Simulation summary

Sc5PtNi4 (P4/mmm) was studied in WC (remark: doubtful: it includes the strain energy of another functional's geometry), where its E_form equals -0.65 eV atom⁻¹.
Within rMS-RPBEl, SrAu2Sn2 (P4/nmm) (remark: doubtful: it includes the strain energy of another functional's geometry) is found to have an E_form of -0.63 eV atom⁻¹.